First-principles data

Crystal & Space group & Case & Method & Result \\
\hline
MoWN2 & P3m1, No. 156 & 2 + 2 superlattice & optB88-vdW & density of states within about 0.4 eV of the Fermi energy 0.391 states/eV per atom \\
AgCuNiSn & Pm, No. 6 & 4 + 4 superlattice & PBEsol & density of states within about 0.4 eV of the Fermi energy 0.465 states/eV per atom \\
Rh2SiGe & Pmc2_1, No. 26 & 1 + 1 superlattice & SCAN & density of states within about 0.4 eV of the Fermi energy 0.351 states/eV per atom \\
TaVNb2As2P2 & Pmm2 & 1 + 1 superlattice & PW91 & density of states within about 0.4 eV of the Fermi energy 0.317 states/eV per atom \\
WReSe4 & P-6m2, No. 187 & - & r²SCAN+rVV10 & density of states within about 0.4 eV of the Fermi energy 0.464 states/eV per atom \\
Sc2TaNbAuAg & Cm, No. 8 & 2 + 2 superlattice & PBEsol & density of states within about 0.4 eV of the Fermi energy 0.750 states/eV per atom \\
Mg3In3Si2 & Pm & - & PBEsol & density of states within about 0.4 eV of the Fermi energy 0.370 states/eV per atom \\
WMoP2Sb2 & Cm & - & LDA+SOC & density of states within about 0.4 eV of the Fermi energy 0.461 states/eV per atom \\
Co2AuZn & C2/m, No. 12 & - & WC & density of states within about 0.4 eV of the Fermi energy 1.034 states/eV per atom; spin polarization near the Fermi level -62.98 %; largest local spin magnetic moment μ_spin 1.509 μ_B \\
TaSiC2 & P6_3mc, No. 186 & - & PBEsol & density of states within about 0.4 eV of the Fermi energy 0.339 states/eV per atom \\
LaNiC2 & Amm2, No. 38 & - & PBEsol & density of states within about 0.4 eV of the Fermi energy 0.449 states/eV per atom \\
NiPdAgSn & P4/nmm, No. 129 & 1 + 1 superlattice & r²SCAN & density of states within about 0.4 eV of the Fermi energy 0.445 states/eV per atom \\